We ran r²SCAN+rVV10 on the reaction MoOF4 → MoOF3* + F* (opening one of the surface's Si-O bonds) on methylated amorphous SiO2 (a model of SiOCH), with 2.8 Si-CH3 and 1.4 OH per nm² (1.45 nm² cell) (remark: one patch of a glass that a learned potential made; the slab may have a lower form) and found that its Mo-O distance at the transition state (a bond that the reaction forms) is 1.94 Å, its F-Si distance at the transition state (a bond that the reaction forms) is 1.66 Å, its Mo-F distance at the transition state (a bond that the reaction breaks) is 2.44 Å, its O-Si distance at the transition state (a bond that the reaction breaks) is 2.03 Å and its lower bound on the transition state's imaginary frequency is 44 cm-1.